Simulation summary

CsCl-type CoSi in Pm-3m by DFT-LDA (remark: doubtful: it includes the strain energy of another functional's geometry) => ΔE (vs. P213 phase) 223.1 meV per atom